Simulation summary

Formula & Case & Theory & Remark & Result \\
\hline
surface of dried amorphous SiO$_{2}$, with exposed Si atoms under strain and 1.4 free OH per square nanometre & O atom (in C7H6O; bonded to C, and to Si of the surface) of reacted benzaldehyde (inserted into a surface Si-O bond), coverage 0.69 per nm² & r2SCAN ΔSCF on r2SCAN+rVV10 geometries & its lab check passed, but had no case like this; one small patch, and a learned potential made the glass; the surface is metastable, as it has a lower form; other products may be lower & O 1s BE (vs. E$_{vac}$ of the adsorbate-free surface, one-point calibration to experiment) 537.97 eV; XPS chemical shift of O 1s from the substrate component -0.20 eV; initial-state contribution to the O 1s core-level shift relative to the substrate peak -0.20 eV; final-state contribution to the O 1s core-level shift relative to the substrate peak 0.00 eV \\
amorphous InGaZnO$_{4}$ (a-InGaZnO$_{4}$) & O atom (bonded to 3 In and 1 Zn; 3.51 Å from the defect) at interstitial H (charge -1; as a hydroxyl; nearest metals In at 2.6 Å, Zn at 2.6 Å, Ga at 2.7 Å, In at 2.7 Å and In at 2.7 Å) & LAK on r2SCAN geometries & such values missed their lab check; a learned potential made the glass; metals trap two of the electrons, and in HSE06 such forms are almost never as stable as charge +1 & ¹⁷O C_Q -2.54 MHz \\
Ru(0001) (clean surface) & reaction Ru(dmbd)(CO)3 → Ru(dmbd)(CO)2* + CO* (Ru(dmbd)(CO)3 = tricarbonyl(2,3-dimethylbutadiene)ruthenium) at a full inhibitor layer of butanethiol (bound by BuSH → C4H9S* + ½ H2; 5.7 per nm²), 1.57 nm² cell, gas at 10 Pa & transition-state theory on r2SCAN+rVV10 & not checked against measurements; from a constrained structure, not a true saddle; other bonds change too; the inhibitors move aside, over an unknown barrier; the top may be a constrained point on the way into the layer; with estimated vibrations & activation energy for reaction out of the adsorbed state from the Arrhenius equation at 250 °C 3.63 eV; log10 of the prefactor of the reaction from the adsorbed state in s⁻¹ at 250 °C 11.7; log10 of the first-order rate constant for reaction of the adsorbed species, in s⁻¹, at 250 °C -23.3; base-10 logarithm of the reactive sticking coefficient, 250 °C -37.9 \\
organosilicate glass (SiCOH) with 25% of its bridges as Si-CH$_{2}$-Si (Si$_{32}$C$_{16}$O$_{48}$H$_{32}$ model) & one triplet O2 molecule, at one cell's lowest site, centred 2.75 Å from the nearest atom of the undisturbed glass, closest contact O to H 2.65 Å, at rest & r2SCAN+rVV10 & the glass is a bond-switching model; the search can miss sites where the gas takes an electron or reacts & q$_{Bader}$(molecule) -0.02 e; ratio of the molecule's spin magnetic moment to its gas-phase value 0.99; molecular bond length 1.225 Å; max. glass-atom displacement 0.07 Å; deformation energy of the glass 0.00 eV \\
Mo/Mo(111) & 1.2 nm² cell & RPBE//rev-vdW-DF2 & not checked against measurements; a forced packing, past saturation & adsorbate formation energy averaged over the layer, 18.3 nm⁻², taking Mo(s) as the zero of energy for Mo 0.25 eV \\
bare m-HfO$_{2}$($\bar{1}$11) surface & Cl atom (bonded to Hf of the surface) of the adsorbed product of the step HfCl3* → HfCl2* + Cl* (earlier: HfCl4 dissociates at its bond to Cl), coverage 0.76 per nm² & PBEsol ΔSCF on r2SCAN+rVV10 geometries & its lab check passed, but had no case like this; the product may have lower forms & Cl 2p3/2 BE (vs. E$_{vac}$ of the adsorbate-free surface, one-point calibration to experiment) 202.83 eV \\